Computed values

MoCl5 on the 2×1 reconstructed Ge(100) surface terminated by one H per dimer atom, molecular adsorption, coverage 0.78 nm⁻² by r2SCAN+rVV10 (remark: the gap nearly closes, so it's sensitive to the cell and method) → minimum Mo-H distance between adsorbate Mo and surface H 1.96 Å, largest Mo-Cl bond length change, adsorbed minus free molecule 0.084 Å